Q: What does r2SCAN+D3(BJ)-ATM give for a (100) slab of Rb4IrO4 (I4/m) (4.1 Å thin film) (remark: not the ground state)?
A: The ionization potential (IP) is 1.35 eV.

Task: estimate the DFT (r2SCAN) result for a neutral missing Nb atom in NbCoAl5 (P4/mmm) (28-atom supercell, referenced to the pure elements) (remark: doubtful).
Answer: formation enthalpy 0.66 eV

Q: What does HSE12s give for Mg2HgZnSe4 (I-4)?
A: The mean atomic volume is 26.0 Å³ per atom.

Task: estimate the HSE12s result for the (001) surface of RbNaCdO2 (C2/c) (9.6 Å film).
Answer: calculated minimum direct band gap 2.633 eV